DFT results

an O vacancy with added NH near the interface of amorphous HfO2 on amorphous In2O3, 5.4 Å into the amorphous HfO2 from interface 1
functional: r²SCAN
remark: one site in one model; shallow levels aren't counted; the passivant doesn't stay bonded at the defect; a nearby site is lower; a lower state of another sort isn't counted; includes a wider rearrangement of the stack
stable charge with the Fermi level at the VBM of amorphous In2O3: 4 e
stable charge with the Fermi level at the CBM of amorphous In2O3: 0.00 e